According to DD-r2SCAN, a N interstitial neighboring a S atom occupying a C lattice site in 4H-SiC (at a hexagonal (h) C lattice site, total spin moment 1 μB in the 0 charge state and 0 μB in the -1 charge state, a metastable rather than ground state in the -1 charge state) (remark: one charge is never the lowest (negative U)) has a (0/1−) defect level above the top of the valence band of 3.33 eV and a (0/1−) defect level below the bottom of the conduction band of 0.17 eV.
According to HISS, a Rh atom occupying a Ga lattice site in cubic GaAs (M_tot = 0 μ_B at q = +2, M_tot = 1 μ_B at q = +1) (remark: one charge would lose its carrier to a band; this method missed its lab check) has a (2+/1+) defect level above the top of the valence band of -0.02 eV and a (2+/1+) defect level below the bottom of the conduction band of 1.74 eV.